Calculated properties

formula & space group & case & functional & remark & result & expt. \\
\hline
Ti & P6/mmm & at 12 GPa & DFT (PBEsol) & doubtful: the average over energy may be far from the value at the Fermi level itself, and can even change the other way & electronic density of states near the Fermi level (within about 0.2 eV) 0.920 states/eV per atom & - \\
1T-tin disulfide & - & under 1 GPa & PBE+D3(BJ) & - & incompressibility 45 GPa & SnS2 (P-3m1) at ambient pressure: bulk modulus = 27.9 GPa \\
Mo$_{3}$Ag & Pm$\bar{3}$n & - & r2SCAN meta-GGA & - & electronic density of states near the Fermi level (within about 0.2 eV) 0.751 states/eV per atom & - \\
B2 ScAg & - & ε = +3% along [001], all other strain components zero & DFT (PBE) & - & (ρλ)_ab 11.17 10⁻¹⁶ Ω m²; ρ × λ parallel to the c axis 10.36 10⁻¹⁶ Ω m²; E(ε) − E(0) 4.540 meV/atom; uniaxial stress (+ tensile, − compressive) 2.601 GPa & - \\
RbAuTe & P6$_{3}$/mmc & - & PET-OMAD-S (machine-learned potential) & - & heat of formation -0.61 eV/atom & - \\
SiOs & Pm$\bar{3}$m & - & DFT (PBEsol) & - & incompressibility 312 GPa & - \\
rock-salt magnesium sulfide & - & - & DFT (PBEsol) & - & directionally averaged hole effective mass (harmonic mean) 0.484 m_0; G$_{VRH}$ 54.96 GPa; modulus of elasticity (Hill average) 133.6 GPa; elastic stiffness c11 153.1 GPa; elastic stiffness c12 40.97 GPa & - \\
MoTaW$_{2}$ & P4/mmm & - & EAM (force field) & - & V/N 16.3 Å³/atom & - \\